KInSn$_2$S$_6$ (space group Cmcm, No. 63); r²SCAN+rVV10; mass density 3.51 g/cm3; decomposition energy (negative if stable) 1 meV/atom; cohesive energy per atom 3.69 eV/atom; vs expt.: KInSn2S6 (trigonal): density 3.498 g/cm³ (calculated from X-ray cell)
HfPtCu (space group P4/nmm, No. 129); r²SCAN; mass density 14.60 g/cm3; decomposition energy (negative if stable) 76 meV/atom; cohesive energy per atom 6.06 eV/atom; N(E$_F$) 0.48 per eV per atom
Li$_{11}$Pd$_2$Pt$_3$ (space group Pm$\bar{3}$m, No. 221); r²SCAN; mass density 6.69 g/cm3; decomposition energy (negative if stable) 45 meV/atom; cohesive energy per atom 3.06 eV/atom; N(E$_F$) 0.27 per eV per atom
RbCoO$_2$ (space group P2$_1$/c, No. 14); r²SCAN+U+rVV10; mass density 4.28 g/cm3; decomposition energy (negative if stable) 19 meV/atom; vs expt.: RbCoO2 (orthorhombic, Pbca): density 4.46 g/cm³ (powder, directly measured, not X-ray density)
Ca2MnSbO6 (space group P21/m); r²SCAN+U; mass density 4.97 g/cm3; decomposition energy (negative if stable) 13 meV/atom
Ca$_3$Fe$_5$O$_{12}$ (space group R3, No. 146); r²SCAN+U; mass density 4.58 g/cm3; decomposition energy (negative if stable) 63 meV/atom; N(E$_F$) 0.12 per eV per atom
Ba2PaMoO6 (space group Fm-3m); r²SCAN+U; mass density 7.38 g/cm3; decomposition energy (negative if stable) -41 meV/atom
CaTl$_3$ (space group Pm$\bar{3}$m, No. 221); r²SCAN; mass density 9.66 g/cm3; decomposition energy (negative if stable) -7 meV/atom; cohesive energy per atom 2.37 eV/atom; N(E$_F$) 0.48 per eV per atom
LaAuGe (space group P$\bar{6}$m2, No. 187), no spin; r²SCAN; mass density 9.37 g/cm3; cohesive energy per atom 4.69 eV/atom; N(E$_F$) 0.613 per eV per atom
Na$_2$NiTcO$_4$ (space group P2/m, No. 10); r²SCAN+U; mass density 5.16 g/cm3; decomposition energy (negative if stable) 5 meV/atom
CsSbCl6 (space group R-3m); r²SCAN+rVV10; mass density 3.24 g/cm3; decomposition energy (negative if stable) 27 meV/atom; cohesive energy per atom 2.80 eV/atom
Tl$_2$CN$_2$ (space group C2/m, No. 12); r²SCAN+rVV10; mass density 7.49 g/cm3; decomposition energy (negative if stable) 82 meV/atom; cohesive energy per atom 4.33 eV/atom
Bi$_2$O$_3$ (space group R32, No. 155); GGA-PBE; mass density 8.46 g/cm3; decomposition energy (negative if stable) 155 meV/atom; cohesive energy per atom 3.92 eV/atom; vs expt.: Bi2O3 (P21/c): cohesive energy 3.61 eV per atom (heats of formation); Bi2O3 (α (bismite), P21/c): density 9.371 g/cm³ (X-ray)
Pt$_2$CuZn (space group P4/mmm, No. 123); r²SCAN; mass density 15.74 g/cm3; decomposition energy (negative if stable) 7 meV/atom; cohesive energy per atom 4.60 eV/atom; N(E$_F$) 0.16 per eV per atom
Yb$_7$Au$_3$ (space group P6$_3$mc, No. 186); r²SCAN; mass density 10.53 g/cm3; decomposition energy (negative if stable) -1 meV/atom; cohesive energy per atom 3.10 eV/atom; N(E$_F$) 0.84 per eV per atom
W2O3Cl4 (space group C2/m); r²SCAN+rVV10; mass density 5.16 g/cm3; decomposition energy (negative if stable) 28 meV/atom; cohesive energy per atom 5.06 eV/atom; N(E$_F$) 0.21 per eV per atom